Simulation summary

HSE06 ΔSCF on r2SCAN+rVV10 geometries run on amorphous InGaZnO4 with 6.9 OH per nm², Ta atom (in C8H20N2OTa; bonded to 2 N and O, and to 3 O of the surface) of the adsorbed product of the step O-Ta(NtBu)(NEt2)2* + H2O → O-Ta(NtBu)(NEt2)(OH)* + HNEt2 (earlier: Ta(NtBu)(NEt2)3 binds at O-H and loses NEt2 as HNEt2), coverage 0.86 per nm² (remark: its lab check passed, but had no case like this; one small patch, and a learned potential made the glass; the surface is metastable, as it has a lower form; its calibration, in a metal, may not carry over; the product may have lower forms; less sure for a transition metal in a compound) finished: Ta 4f7/2 binding energy (referenced to the vacuum level of the adsorbate-free surface, calibrated to one measured line) = 28.86 eV
r2SCAN ΔSCF on r2SCAN+rVV10 geometries run on adsorbate-free Ta (110) facet, surface Ta atom (bonded to 10 Ta, and to O of the adsorbate; level with the adsorbate-free surface's top heavy atom; one of 5 alike) beside reacted O3 (split into 3 × O (on Ta)), coverage 0.81 per nm² (remark: other products may be lower) finished: E_B(Ta 4f7/2) (E_F = 0, calibrated to one experimental line) = 22.34 eV, Ta 4f7/2 binding energy shift relative to the substrate peak = 0.77 eV, Ta 4f7/2 BE shift from the substrate line (initial-state part only) = 0.84 eV, final-state (screening) contribution to the Ta 4f7/2 binding energy shift from the substrate line = -0.07 eV
PBEsol ΔSCF on r2SCAN+rVV10 geometries run on bare cubic TaN(100), distorted, surface Ta atom (bonded to 5 N, and to C of the adsorbate; 0.5 Å below the adsorbate-free surface's top heavy atom; one of 2 alike) beside intact adsorbed C2H4, coverage 0.65 per nm² (remark: its lab check passed, but had no case like this; the thin slab distorts; the surface is metastable, as it has a lower form; the slab is probably too thin, so it may be 0.4 eV off; its calibration, in a metal, may not carry over) finished: E_B(Ta 4f7/2) (E_F = 0, calibrated to one experimental line) = 23.45 eV
HSE06 ΔSCF on r2SCAN+rVV10 geometries run on α-cristobalite SiO2(101) surface with 4.9 single silanol groups per nm², Ta atom (in a molecule with no bond to the surface; bonded to 5 N) of intact adsorbed Ta(NMe2)5, coverage 0.61 per nm² (remark: its lab check passed, but had no case like this; its calibration, in a metal, may not carry over; at best metastable, as a reacted form is lower; less sure for a transition metal in a compound) finished: Ta 4f7/2 binding energy (referenced to the vacuum level of the adsorbate-free surface, calibrated to one measured line) = 29.39 eV